When rhombohedral Ca3LaRhO6 (R-3c) is calculated with r2SCAN, the magnitude of C_Q(La) is 182 MHz, the La NQR frequency ν_NQR (highest line) is 39.0 MHz, the main component V_zz of the EFG tensor at Rh is 3.74 ×10²¹ V/m², the EFG asymmetry parameter η at the Rh site is 0.00, the main component V_zz of the EFG tensor at O is 8.47 ×10²¹ V/m² and the EFG asymmetry parameter η at the O site is 0.32.
When ScPt2Al4 (Pnma) is calculated with r2SCAN, the real dielectric function ε_1(633 nm) is -2.6 and the Im(ε) at 633 nm is 17.